Simulation summary

Ta3Ga2 (P4/mbm) by GGA-PBE → density of states within about 0.4 eV of the Fermi level 0.358 states/eV per atom
Hf3Zr2N5 (Immm, no. 71), N-site C (site 3 of 3), 20% C doping by revPBE → density of states within about 0.4 eV of the Fermi level 0.286 states/eV per atom
HfZrTiN3 (Imm2, no. 44), N-site C (site 1 of 3), 6.67% C doping by GGA-PBEsol → density of states within about 0.4 eV of the Fermi level 0.365 states/eV per atom
ZrLi (P4/nmm, no. 129) by PW91 → density of states within about 0.4 eV of the Fermi level 0.807 states/eV per atom
TaWO4 (Cmmm), neutral W vacancy, 24-atom cell by r2SCAN meta-GGA → density of states within about 0.4 eV of the Fermi level 0.259 states/eV per atom
RuCoAl12 (Amm2, no. 38), neutral vacant Al site (next to 10 Al and 1 Ru), 28-atom supercell by r2SCAN meta-GGA → density of states within about 0.4 eV of the Fermi level 0.280 states/eV per atom
hexagonal CuS by PBE+D3 → density of states within about 0.4 eV of the Fermi level 0.319 states/eV per atom
ScRh3B (R-3m), Al substituting for B, 1 in 7 by GGA-PBEsol → density of states within about 0.4 eV of the Fermi level 0.545 states/eV per atom